Crystal	Symmetry	Theory	Colour CIELAB (L*)	Colour CIELAB (a*)	Colour CIELAB (b*)	Colour CIELAB (C*)
Ca3AuZn2	P4/mmm	DFT (r2SCAN)	75	16	3	16
NiCuZn	C2/c	DFT (r2SCAN)	82	2	2	3
Zr4Ti3Co2	C2/m	DFT (r2SCAN)	80	1	2	3
MnRhGa2	P4/mmm	DFT (r2SCAN)	79	0.00	-1	1